Calculated properties

We ran vdW-DF-cx on intermetallic NbRh [P4/mmm] (+1.2% shear deformation between [100] and [001]) (remark: without LO-TO splitting) and found that its highest zone-center phonon is 229 cm-1. We ran EAM (force field) on delta-Pd2Al3 and found that its volume is 17.7 Å³/atom. We ran MACE-MPA-0 (machine-learned potential) on Mg2Ge4S3Se3 [Cm] and found that its lowest optical phonon at the zone centre (negative if imaginary) is -28.30 cm⁻¹. We ran r2SCAN-L on IrAu3 [Pm-3m] (on the lattice of IrPd3) and found that its calculated band gap is 0.00 eV. When CaF2 [Fm-3m] (-0.75% uniaxial strain along [111]) is calculated with PET-OMAD-S (machine-learned potential), the energy relative to the unstrained cell is 0.207 meV/atom and the uniaxial stress, positive in tension is -0.678 GPa. When intermetallic Zr2TiNi [P4/mmm] is calculated with SOGGA, the volume is 17.5 Å³/atom. When barium aluminum selenide (Ba2Al2Se5) [P-3m1] is calculated with optB88-vdW (remark: without LO-TO splitting), the highest zone-center phonon is 424 cm-1. We ran MACE-MPA-0 (machine-learned potential) on indium thallium aluminum arsenide (In3Tl3AlAs7) [R3m] and found that its bulk modulus is 49 GPa. When Br3 Cl1 I8 [P1] is calculated with PBEsol+D3(BJ) (remark: doubtful: it includes the strain energy of another functional's geometry), the energy of mixing from I2Br and I2Cl in the P1 structure is 3.484 meV/atom. When La3CaAu [Pm-3m] (on the lattice of Sr3CaAu) is calculated with DFT (r2SCAN), the mean distance to the nearest neighbour is 3.328 Å and the mean distance from the La site to its 2 nearest neighbours is 3.073 Å. When Au2 Ge1 Hg1 S2 Se2 [C2] is calculated with PET-OMat-S+D3(BJ) (machine-learned potential) (remark: without LO-TO splitting), the highest zone-center phonon is 374 cm-1. When Cs2MgPbTe4 [I-42m] is calculated with DFT (PBEsol), the volume is 38.1 Å³/atom.